Simulation summary

Q: What does LAK on r²SCAN geometries give for an O atom (bonded to 4 In; 2.87 Å from the defect) at an O vacancy holding two H (charge 0; as two H on metals; the missing O was bonded to 3 In; nearest metals In at 2.2 Å, In at 2.3 Å, In at 2.4 Å, In at 3.2 Å and In at 3.2 Å) in non-crystalline In$_{2}$O$_{3}$ (remark: such values missed their lab check; a learned potential made the glass)?
A: The C_Q(¹⁷O) is 1.49 MHz.

Task: estimate the RPBE result for the gallium nitride GaN in F$\bar{4}$3m, no. 216 (under (111)[1$\bar{1}$0] shear, all other stress components relaxed).
Answer: shear stress based on instantaneous area at a shear strain γ of 21% 12.4 GPa, shear stress based on instantaneous area at a shear strain γ of 24.5% 13.7 GPa, shear stress based on instantaneous area at a shear strain γ of 28% 14.8 GPa, shear stress based on instantaneous area at a shear strain γ of 31.5% 15.7 GPa, shear stress based on instantaneous area at a shear strain γ of 35% 16.3 GPa and shear stress based on instantaneous area at a shear strain γ of 37% 16.4 GPa

Q: What does LDA give for Be-substituted rocksalt CaO (8 Be_Ca per 16-f.u. cell) (single quasirandom supercell with P1 symmetry at zero stress, pseudocubic axes a, b, c from shortest to longest) (remark: not checked against measurements; the rock-salt cell is probably only metastable; the rock-salt cell is partly reconstructed; includes local shifts around the defects)?
A: The site-averaged Ca polar displacement δ$_{a}$ is 0.147 Å, the mean Ca polar displacement along the b axis is 0.082 Å, the site-averaged Ca polar displacement δ$_{c}$ is 0.178 Å and the ionic polarization P$_{ion}$ (nominal charges) is 46.6 μC/cm².

Q: What does LAK on r²SCAN geometries give for an O atom (bonded to 2 In and 1 Ga; 2.79 Å from the defect) at interstitial H (charge -1; as H on metal; nearest metals Ga at 1.6 Å, In at 2.4 Å, In at 3.1 Å, In at 3.3 Å and Ga at 3.6 Å) in amorphous InGaO_x (In/Ga = 3/1) (remark: such values missed their lab check; a learned potential made the glass; usually not the lowest form at this charge; includes a lasting rearrangement of the glass)?
A: The C_Q(¹⁷O) is 5.26 MHz.